Task: estimate the PBEsol result for ordered In0.8Ga0.2P0.2As0.8 (space group R3m, rhombohedral).
Answer: lowest optical phonon at the zone centre (negative if imaginary) 32.49 cm⁻¹